Task: estimate the HSE06 ΔSCF on r2SCAN+rVV10 geometries result for an F atom (bonded to C; F-C 1.38 Å; one of 2 alike) of intact adsorbed hexafluorobutadiene on pristine α-Al2O3(0001) (coverage 0.73 per nm²) (remark: its lab check passed, but had no case like this).
Answer: fluorine 1s ionisation energy referred to the adsorbate-free surface's vacuum level after calibration against a single measured line 691.06 eV

Q: What does PBEsol ΔSCF on r2SCAN+rVV10 geometries give for an F atom (in C4F6; bonded to C; F-C 1.31 Å; one of 2 alike) of reacted hexafluorobutadiene (inserted into a surface Si-O bond) on dried non-crystalline SiO2 with strained, surface-exposed Si and free OH at an areal density of 1.4 nm⁻² (coverage 0.69 per nm²) (remark: its lab check passed, but had no case like this; one small patch, and a learned potential made the glass; the surface is metastable, as it has a lower form; other products may be lower)?
A: The fluorine 1s ionisation energy referred to the adsorbate-free surface's vacuum level after calibration against a single measured line is 694.14 eV.

Q: What does RPBE ΔSCF on r2SCAN+rVV10 geometries give for an F atom (in F3W; bonded to W) of the adsorbed product of the step WF4* → WF3* + F* (earlier: WF6 dissociates at its bond to F, then the fragment gives F to the face) on Mo(110) (clean surface) (coverage 0.89 per nm²) (remark: its lab check passed, but had no case like this; the product may have lower forms)?
A: The F 1s binding energy (referenced to the Fermi level, calibrated to one measured line) is 683.47 eV.

Q: What does r2SCAN ΔSCF on r2SCAN+rVV10 geometries give for an F atom (bonded to C; one of 5 alike) of intact adsorbed hexafluoroacetylacetone (enol) on clean (-111)-oriented monoclinic HfO2 surface (coverage 0.76 per nm²) (remark: its lab check passed, but had no case like this; at best metastable, as a reacted form is lower)?
A: The fluorine 1s ionisation energy referred to the adsorbate-free surface's vacuum level after calibration against a single measured line is 693.42 eV.

Task: estimate the PBEsol ΔSCF on r2SCAN+rVV10 geometries result for an F atom (bonded to 3 Ru of the surface; one of 2 alike) of reacted F2 (split into 2 × F (on Ru)) on bare Ru(0001) (coverage 0.99 per nm²) (remark: its lab check passed, but had no case like this; other products may be lower).
Answer: F 1s binding energy (referenced to the Fermi level, calibrated to one measured line) 683.31 eV